Computed values

Compound & Space group & System & Method & Remark & Result & lab value \\
\hline
silver gallium oxide & No. 123 & - & r2SCAN+D3(BJ) & doubtful & near-Fermi-level density of states (DOS, window half-width ≈ 0.2 eV) 0.116 states/eV per atom & - \\
Zr$_{4}$PtZn & No. 12 & - & DFT-PBEsol & - & near-Fermi-level density of states (DOS, window half-width ≈ 0.2 eV) 0.700 states/eV per atom & - \\
NiAg & No. 166 & - & DFT-PBE & - & near-Fermi-level density of states (DOS, window half-width ≈ 0.2 eV) 1.068 states/eV per atom; average band velocity magnitude at E$_{F}$ 3.112 10⁵ m/s; largest local spin magnetic moment μ$_{spin}$ 0.406 Bohr magnetons & - \\
ZrNbO4 & P-4m2 & - & DFT (LDA) & - & near-Fermi-level density of states (DOS, window half-width ≈ 0.2 eV) 0.629 states/eV per atom & - \\
cubic tantalum carbide & - & under biaxial strain of -1.6% in the (001) plane & DFT-PBE & - & near-Fermi-level density of states (DOS, window half-width ≈ 0.2 eV) 0.311 states/eV per atom; average band velocity magnitude at E$_{F}$ 9.611 10⁵ m/s; average in-plane normal stress (+ tensile, − compressive) -13.62 GPa & - \\
CoFe & I41/amd & - & DFT-PBE & - & near-Fermi-level density of states (DOS, window half-width ≈ 0.2 eV) 1.148 states/eV per atom; average band velocity magnitude at E$_{F}$ 2.520 10⁵ m/s; spin polarisation of the electronic states near the Fermi level -37.49 %; largest local spin magnetic moment μ$_{spin}$ 2.461 Bohr magnetons & CoFe (Pm-3m): ordered moment = 2.9 μB (for Fe) \\
WTi$_{2}$VSi$_{4}$ & No. 25 & under biaxial strain of -2.25% in the (001) plane & AM05 & - & near-Fermi-level density of states (DOS, window half-width ≈ 0.2 eV) 0.595 states/eV per atom & - \\
PdCuNiSn & No. 216 & at 2.5 gigapascals & DFT-PBE & - & near-Fermi-level density of states (DOS, window half-width ≈ 0.2 eV) 0.511 states/eV per atom; average band velocity magnitude at E$_{F}$ 6.914 10⁵ m/s & - \\